Pt2Ir3Gd (space group Cmmm) / GGA-PBEsol / density of states within about 0.4 eV of the Fermi energy 0.804 states/eV per atom / spin polarisation near the Fermi level 0.16 % / largest local spin magnetic moment μ_spin 6.954 μ_B
NiZnYGe2 (space group F222) / LDA (VWN) / density of states within about 0.4 eV of the Fermi energy 0.253 states/eV per atom
Sn7Pd5 (space group I4mm), -3% [100] uniaxial strain / GGA-PBEsol / density of states within about 0.4 eV of the Fermi energy 0.379 states/eV per atom / ΔE vs. the undeformed cell 6.052 meV atom⁻¹ / tension-positive uniaxial stress -3.082 GPa
CdCa4 (space group P-1) / r²SCAN / density of states within about 0.4 eV of the Fermi energy 0.881 states/eV per atom
ordered Ta2.5Nb1.5Pt (space group Amm2) / DFT-LDA / density of states within about 0.4 eV of the Fermi energy 1.035 states/eV per atom
CdZn2Ge3As6 (space group C2) / optPBE-vdW / density of states within about 0.4 eV of the Fermi energy 0.173 states/eV per atom
Y4AsBi3 (space group Cmmm) / HSE / density of states within about 0.4 eV of the Fermi energy 0.108 states/eV per atom / frequency of the highest optical mode at Γ in the computed cell 191.2 cm⁻¹
CdTlCl (space group P4/nmm) / DFT-LDA / density of states within about 0.4 eV of the Fermi energy 0.117 states/eV per atom
anti-CdI2-type dititanium oxide / HSE / density of states within about 0.4 eV of the Fermi energy 0.253 states/eV per atom
NiPtCo2Cu2 (space group P4/mmm) / PBEsol+SOC / density of states within about 0.4 eV of the Fermi energy 1.183 states/eV per atom / largest local spin magnetic moment μ_spin 1.698 μ_B / maximum on-site orbital magnetic moment (absolute value) 0.099 μ_B
RhIrCr2 (space group P4/mmm) / GGA-PBEsol / density of states within about 0.4 eV of the Fermi energy 1.066 states/eV per atom / frequency of the highest optical mode at Γ in the computed cell 253.3 cm⁻¹
Sn3Nb2TaSe6 (space group P-62m) / GGA-PBEsol / density of states within about 0.4 eV of the Fermi energy 0.420 states/eV per atom / frequency of the highest optical mode at Γ in the computed cell 317.8 cm⁻¹ / alloy formation enthalpy from the P-6m2 parent compounds TaSnSe2 and NbSnSe2 -0.561 meV atom⁻¹